Computed values

We ran DFT-PBEsol on Ca₂Pt₃Sb (space group R3̄m) and found that its resistivity at 300 K is 13 μΩ cm.

When BaPd₂As₂ (space group P4/mmm) is calculated with DFT-PBEsol, the resistivity at 300 K is 41 μΩ cm.

We ran DFT-r2SCAN on ZrWIr₆ (space group P4/mmm) and found that its resistivity at 300 K is 9 μΩ cm.

We ran DFT-PBEsol on CaCu (space group Cmcm) and found that its resistivity at 300 K is 9 μΩ cm.

We ran DFT-PBEsol on Ni2GaSi (space group P4/mmm) and found that its resistivity at 300 K is 10 μΩ cm.

When Ti₂TaW₃ (space group P3m1) is calculated with DFT-r2SCAN, the resistivity at 300 K is 19 μΩ cm.

We ran DFT-PBEsol on YScPdCu (space group Amm2) and found that its resistivity at 300 K is 28 μΩ cm.

When Sc₃SnC (space group Pm3̄m) is calculated with DFT-r2SCAN, the resistivity at 300 K is 26 μΩ cm.

We ran DFT-r2SCAN on FeB-type TiSi (space group Pnma) (under biaxial strain of -0.5% in the (001) plane) and found that its resistivity at 300 K is 20 μΩ cm. Measurements on unstrained TiSi (B27, Pnma) find a resistivity of 61 μΩ cm.

We ran DFT-PBEsol on HfZr₄TiN₆ (space group P4mm) and found that its resistivity at 300 K is 21 μΩ cm.

When Ag (space group Fm3̄m) (under biaxial strain of +1.5% in the (111) plane) is calculated with DFT-r2SCAN, the resistivity at 300 K is 2 μΩ cm. Experiment gives unstrained Ag (Fm-3m) a resistivity of 1.6 μΩ cm (bulk).

We ran DFT-r2SCAN on ordered W₀.₁₂₅Mo₀.₈₇₅ (space group I4/mmm) and found that its resistivity at 300 K is 6 μΩ cm.

We ran DFT-PBEsol on Y₂Pt₃AuAl₂ (space group P3m1) and found that its resistivity at 300 K is 21 μΩ cm.

When MgScCuZn (space group F-43m) is calculated with DFT-PBEsol, the resistivity at 300 K is 15 μΩ cm.

When GeCu (space group P6₃/mmc) is calculated with DFT-PBEsol, the resistivity at 300 K is 9 μΩ cm.

We ran DFT-PBEsol on TiNbGaC (space group P3̄m1) and found that its resistivity at 300 K is 31 μΩ cm.